Simulation summary

- K2HfBr6 (potassium hexabromohafnate) in P2_1/c: r2SCAN+rVV10 energy offset between the first and second valence bands 0.00 eV
- Sb2TeS2 in C2/m: r2SCAN+rVV10 energy offset between the first and second valence bands 0.01 eV
- Rb3Ho2TmO6 in C2/m: r2SCAN energy offset between the first and second valence bands 0.00 eV
- C20H40N4P2 in P-1: r2SCAN+rVV10 energy offset between the first and second valence bands 0.73 eV